Simulation summary

r2SCAN meta-GGA gives the (100) surface of Cu8Sn [I4/mmm] (7.8 Å film) a mean NN distance of 2.446 Å, a vertical distance between the film's topmost and bottommost nuclei of 6.250 Å and a shortest interatomic distance d_min of 2.364 Å. HSE06 hybrid DFT gives In2Ti7ScC4P2 [Cm] (dopants close together) (remark: doubtful: it includes the strain energy of another functional's geometry) an energy change ΔE on forming the pair from isolated defects of 0.233 eV. GGA-PBEsol gives In on the B site (InB) (next to 1 F and 3 O) in BiB2O4F [P32] (site fraction 1/6) a substitutional energy of 3.76 eV. GGA-PBEsol predicts that the (010) surface of MnCu2Zn6 [C2/m] (7.6 Å film) (remark: not the ground state) has a net magnetization of 0.37 μB per atom. DFT-LDA gives a (010)-oriented AuAsTe surface [Cm] (10.0 Å thick) a calculated band gap of 0.00 eV. HSE06 hybrid DFT predicts that a (11-20)-oriented AlGaInAs3 surface [P3m1] (10.3 Å thick) has a surface energy per unit area of 0.62 J m⁻². DFT-LDA predicts that Bi on the Sn site (BiSn) (next to 4 S and 2 Se) in ordered HfSnS3.5Se0.5 [Pm] (site fraction 1/4) (remark: doubtful: it includes the strain energy of another functional's geometry) has a substitutional energy of 0.91 eV. GGA-PBEsol predicts that a neutral Sb-on-Se antisite defect (SbSe) in Cu3SbSe4 [P-43m] (32 atoms per supercell) has a DOS near EF (about ±0.4 eV) of 0.436 states/eV per atom. r2SCAN meta-GGA predicts that Nb on the Al site (NbAl) in purple plague (AuAl2) (site fraction 1/16) has a DOS near EF (about ±0.4 eV) of 0.295 states/eV per atom. GAM predicts that a (11-20)-oriented ordered Hf0.5Zr0.5N surface [P63/mmc] (7.9 Å thick) (remark: doubtful: it includes the strain energy of another functional's geometry) has a surface energy per unit area of 2.35 J m⁻². r2SCAN meta-GGA predicts that Ag4NaCl5 [I4/mmm] has a ΔEf of -0.92 eV atom⁻¹. r2SCAN meta-GGA gives ordered Sc2Sn0.5Ge0.5O2 [Cmmm] a volume of 16.6 Å^3/atom. DFT-LDA gives Hg on the Cd site (HgCd) in CdCaBaSb2 [Cmc21] (site fraction 1/6) (remark: doubtful: it includes the strain energy of another functional's geometry) a substitutional energy of 0.09 eV. PET-OMat-S (machine-learned potential) gives a (100)-oriented AlPt2Mg surface [I4/mmm] (8.2 Å thick) a surface energy per unit area of 1.28 J m⁻². r2SCAN meta-GGA predicts that InGa3As3Bi [Cm] has a calculated band gap of 0.00 eV. DFT-LDA predicts that Sr5Si2Bi [I4/mcm] has a DOS near EF (about ±0.4 eV) of 0.349 states/eV per atom. EV93 predicts that a (110) slab of Co2Fe3Mn2 (thickness ≈ 11 Å, indices referred to the ordered cell, Pt substituted for the outermost Co) has a DOS near EF (about ±0.2 eV) of 1.127 states/eV per atom, a spin polarization ratio near the Fermi energy of 8.72 % and a maximum site-projected spin moment of 2.733 μB. r2SCAN meta-GGA gives RuTa4 [I4/m] a ΔEf of -0.25 eV atom⁻¹. GGA-PBEsol gives IrMoO6 [P4/mnc] a unit cell dimension a of 5.309 Å and a cell length c of 7.511 Å. GGA-PBEsol gives Pb8Se5S [C2/m] a D_calc of 8.723 g cm⁻³, a mean NN distance of 2.962 Å, a unit cell dimension a of 27.75 Å, a lattice parameter b of 4.074 Å, a cell length c of 7.045 Å and an angle between the a and c axes of the conventional cell of 94.86 °. HSE06 hybrid DFT gives S substituting for O (site 4 of 4) in Cu2InGaO4 [Imm2] (1 in 16) (remark: doubtful: it includes the strain energy of another functional's geometry) a substitutional energy of 2.66 eV. PET-OMAD-S (machine-learned potential) predicts that a (11-20)-oriented Mg5CaAs4 surface [P-3m1] (6.4 Å thick) has a surface energy per unit area of 0.85 J m⁻². GGA-PBEsol predicts that BiCu2Ag2Sr4As3 [Imm2] has a ΔEf of -0.69 eV atom⁻¹. HSE06 hybrid DFT gives Sb on the Se site (SbSe) (site 1 of 3) in ordered CdSe0.75Te0.25 [Pc] (site fraction 1/12) (remark: doubtful) a M_tot per cell of 1 μB. GGA-PBEsol predicts that Li on the Cu site (LiCu) (site 3 of 4) in ordered Mg0.75Zn0.25Cu2 [Cm] (site fraction 1/24) has a substitutional energy of 0.24 eV. GGA-PBEsol predicts that a (010)-oriented Pd5Pt2Fe2 surface [C2/m] (5.7 Å thick) has a surface energy per unit area of 2.15 J m⁻². HSE06 hybrid DFT predicts that Ge on the Sb site (GeSb) in ordered GaAs0.6Sb0.4 [Cm] (site fraction 1/6) has a calculated largest spacing between adjacent energy levels near the Fermi level of 0.477 eV and a calculated highest occupied to lowest unoccupied eigenvalue gap of 0.000 eV. Measurements on GaAs0.6Sb0.4 (alloy, F-43m) find a band gap of 0.95 eV (298 K, E0 transition; flash-evaporated films and bulk samples, optical measurement). optB88-vdW predicts that In on the Pd site (InPd) (site 3 of 3) in SnPd5 [C2/m] (site fraction 1/30) has a DOS near EF (about ±0.4 eV) of 0.625 states/eV per atom. PET-OMat-S (machine-learned potential) predicts that a (10-10)-oriented Rh3Y2Si surface [P63/mmc] (4.7 Å thick) has a surface energy per unit area of 1.44 J m⁻². HSE06 hybrid DFT predicts that a (110)-oriented Ir2Lu5 surface [C2/c] (11.6 Å thick) has a WF of 3.15 eV. HSEsol predicts that Cu3Ni7 [C2/m] has a calculated band gap of 0.00 eV. HSE06 hybrid DFT predicts that the (100) surface of Ba2CoB2O6 [C2/m] (4.2 Å film) (remark: not the ground state) has an electron affinity χ of 0.84 eV.